Simulation summary

r²SCAN+rVV10 predicts that the etch step (*O)3Si(OSi(CH3)3) + HF(g) → (*O)2SiF(OSi(CH3)3) + *OH (HF breaking the Si-O back bond) on amorphous SiO2 terminated by -OSi(CH₃)₃ at 2.1 nm⁻² and -OH at 2.1 nm⁻² (four-coordinate Si site, Si-O = 1.59/1.61/1.65/1.65 Å in the initial state, 1.65 Å bond dissociates, 1.45 nm² periodic cell) (remark: one patch of a glass that a learned potential made; one site of one small amorphous model; charges from the smooth valence density) has an AIM atomic charge of the reacting O at the TS geometry of -1.56 e, an AIM atomic charge of the reacting Si at the TS geometry of 3.24 e, an AIM atomic charge of the reacting F at the TS geometry of -0.82 e and an AIM atomic charge of the reacting H at the TS geometry of 0.70 e.